Computed values

Q: What does DFT-PBEsol give for Ga20N9P12Pb in Cm?
A: The calculated gap between filled and empty levels is 0.000 eV.

Q: What does DFT-r2SCAN give for the point defect Al_Sn in AgBiS4Sn in Imma (on 1 of 4 sublattice sites)?
A: The calculated widest gap near the Fermi level is 0.431 eV and the calculated gap between filled and empty levels is 0.000 eV.

Task: estimate the DFT-PBEsol result for PbSnPo2 in R-3m.
Answer: elastic constant C44 44.88 GPa, Poisson's ratio (Hill average) 0.246, longitudinal speed of sound in a polycrystal 2.956 km/s, transverse speed of sound in a polycrystal 1.716 km/s and elastic Debye temperature 174.5 K

Task: estimate the rVV10 result for the point defect V_Hf (q = 0) (site 1 of 3) in Hf3Se9TeTi2 in P3m1 (supercell of 45 atoms).
Answer: density of states within about 0.4 eV of the Fermi level 0.427 states/eV per atom

Task: estimate the DFT-HSE06 result for the point defect Na_Sr (13-fold site) in Ba5Mg2Sr5 in C2/m (on 1 of 15 sublattice sites).
Answer: density of states within about 0.4 eV of the Fermi level 1.150 states/eV per atom

Q: What does DFT-r2SCAN give for Tl3In5Te4 in P3m1?
A: The volume is 33.5 Å³ per atom.

Task: estimate the PBEsol+DMFT result for a (1 1 0) slab of Au4ScV in P4/mmm (9.7 Å slab).
Answer: largest lasting moment of a d shell in the paramagnet 3.086 μB and largest instantaneous moment of a d shell 3.316 μB

Q: What does DFT-r2SCAN give for a (001) surface slab of Au2Ni4Si7 (≈8 Å thick, Ni → Co substitution at the outermost Ni sites)?
A: The work function is 4.84 eV.

Task: estimate the rev-vdW-DF2 result for the (100) surface of SrAg2Al2 in I4/mmm (6.5 Å film).
Answer: work function 3.58 eV

Q: What does GAM give for a (10-11) slab of FeNi6 in R-3 (12.3 Å slab)?
A: The work function is 4.26 eV.

Q: What does DFT-r2SCAN give for Mg4Ta3TiN8 in R-3m?
A: The lattice constant a is 6.081 Å and the lattice constant c is 15.36 Å.

Task: estimate the PBEsol+D4 result for Ba3S5Si in P-43m.
Answer: mean electronic relative permittivity 4.749, long-wavelength refractive index (mean over directions) 2.179 and birefringence (extraordinary less ordinary index) 0.000

Q: What does BEEF-vdW give for the point defect Br_Se (3-fold site) in LaSe8Zr4 in R-3m (on 1 of 16 sublattice sites) (remark: doubtful: it includes the strain energy of another functional's geometry)?
A: The substitution energy is 0.02 eV.

Task: estimate the GAM result for Au3Se4Ta in P-43m.
Answer: calculated widest gap near the Fermi level 0.470 eV and calculated gap between filled and empty levels 0.470 eV

Q: What does DFT (LDA) give for the (001) surface of NiAu6Cu5 in Immm (17.9 Å film) (remark: doubtful: it includes the strain energy of another functional's geometry)?
A: The surface energy is 1.83 J/m².

Q: What does DFT-HSE06 give for the point defect Te_Se (site 2 of 3) in SSe5Zn6 in Pmm2 (on 1 of 10 sublattice sites)?
A: The substitution energy is 0.69 eV.

Q: What does DFT-PBEsol give for the point defect K_Sr (14-fold site) in Mg2Sr3 in P4/mbm (on 1 of 24 sublattice sites)?
A: The density of states within about 0.4 eV of the Fermi level is 1.085 states/eV per atom.

Task: estimate the DFT-HSE06 result for a neutral Pb vacancy (site 1 of 2) in Pb3SnS4 in Pmn21 (32-atom cell).
Answer: mean outward shift of the defect site's first shell of neighbours 0.280 Å and largest shift of a host atom 0.809 Å

Task: estimate the DFT-r2SCAN result for a (0 0 1) slab of CoLaSr in Cmcm (9.8 Å slab).
Answer: work function 2.19 eV

Q: What does DFT-HSE06 give for Bi substituting for Ni in B20 NiSi in P213 (1 in 16) (remark: doubtful: the average over energy may be far from the value at the Fermi level itself, and can even change the other way)?
A: The density of states within about 0.4 eV of the Fermi level is 0.284 states/eV per atom.

Task: estimate the DFT-r2SCAN result for AlGa3H4Na4P4 in Cm.
Answer: density 2.772 g/cm³, mean distance to the nearest neighbour 2.003 Å, lattice constant a 22.41 Å, lattice constant b 3.840 Å, lattice constant c 6.648 Å and β of the conventional cell 107.2 °

Task: estimate the DFT-PBEsol result for the point defect Cl_O in cubic antiperovskite Ca3GeO in Pm-3m (on 1 of 8 sublattice sites) (remark: doubtful: two programs disagree under PBEsol).
Answer: substitution energy 4.77 eV

Q: What does vdW-DF2 give for the point defect Mg_In in AgInZr6 in Pm-3 (on 1 of 4 sublattice sites) (remark: doubtful: it includes the strain energy of another functional's geometry)?
A: The substitution energy is 0.59 eV.

Q: What does DFT-PBEsol give for a (1 1 0) slab of Ag2Br4Pb in C2/m (4.2 Å slab)?
A: The electron affinity is 4.70 eV.

Task: estimate the r2SCAN+SOC result for a (1 1 0) slab of InPdTiZr in P4mm (12.8 Å slab).
Answer: work function 4.06 eV

Q: What does optB88-vdW give for Au2NbZr5 in P-4m2?
A: The density of states within about 0.4 eV of the Fermi level is 0.955 states/eV per atom.

Q: What does DFT-PBEsol give for Zn2Pt19Ag15 in Cm (far pair) (remark: doubtful: the cell, or its vacuum, may be too small for this result)?
A: The interaction energy of the pair (negative for attraction) is -0.135 eV.

Task: estimate the HISS+SOC result for a nanosheet of Bi5S4SbTe5 in Cm (2-layer).
Answer: calculated smallest direct gap 0.583 eV

Task: estimate the PBE0@PBE result for a (0 0 1) slab of Ba2HfO4 in I4/mmm (6.7 Å slab).
Answer: calculated smallest direct gap 4.703 eV

Task: estimate the DFT-PBEsol result for GdYCuO4 in Cmcm (remark: doubtful: the cell and its end members may not have kept one structure).
Answer: energy of mixing from Gd2CuO4 and Y2CuO4 in the I4/mmm structure 0.968 meV/atom

Task: estimate the DFT-HSE06 result for the point defect V_Ir (q = 0) in IrRh3 in Pmmm (in the iridium-rich limit, using a cell of 32 atoms) (remark: doubtful: it includes the strain energy of another functional's geometry).
Answer: formation energy 2.00 eV

Q: What does DFT-r2SCAN give for a neutral Cd interstitial in Cd4Zn2Se5Te in Cm (36-atom cell, from the pure elements)?
A: The formation energy is 2.19 eV.